Computed values

When the activated complex for chlorine diffusion into the (111) face of NiSi terminated by nickel and silicon (axes b < a < c, 1.3 Cl atoms/nm², between its most stable site on the surface and that 2.15 to 4.3 Å deep) is calculated with rev-vdW-DF2 (remark: a whole plane shifted sideways, so it may depend on the slab's size; rough, as the saddle is mainly a motion of other atoms; the saddle leads to a state with a displaced host atom), the vibrational frequency of Cl in the fixed host (lower of two modes across the path) is 223 cm⁻¹ and the vibrational frequency of Cl in the fixed host (higher of two modes across the path) is 327 cm⁻¹.